Q: What does HSE06 give for a Te substitutional neighboring a S substitutional (Te_Si–S_Si) in diamond cubic elemental silicon (energetically preferred configuration in each charge state) (remark: a charge isn't stable at this strain)?
A: The charge transition level ε(+1/0) relative to the VBM at +2% biaxial strain in the (001) plane, most favorable defect orientation is 0.849 eV and the thermodynamic transition level (+1/0) relative to the valence band maximum, uniaxial stress along [110] giving +1% strain, energetically preferred orientation is 1.053 eV.